Computed values

- Ag4SnSiS2Te4 (Cm), +3.6% uniaxial strain along [010]: r²SCAN-L theoretical E$_{g}$ 0.33 eV
- Ag4InGaAl2S8 (Amm2, No. 38): HSE06 theoretical E$_{g}$ 2.09 eV